First-principles data

At the a fit to the RPA's screening (on r2SCAN's bands) level, Cs₂SiS₃ (C2/m) shows an inverse range of the dielectric screening of 1.19 Å⁻¹.
According to a fit to the RPA's screening (on r2SCAN's bands), Sr₂ScSbO₆ (P2₁/c) has an inverse range of the dielectric screening of 1.44 Å⁻¹.
According to a fit to the RPA's screening (on r2SCAN's bands), BaHfF₆ (Cmme) has an inverse range of the dielectric screening of 1.42 Å⁻¹.
At the a fit to the RPA's screening (on r2SCAN's bands) level, α-Zn₂V₂O₇ (C2/c) shows an inverse range of the dielectric screening of 1.32 Å⁻¹.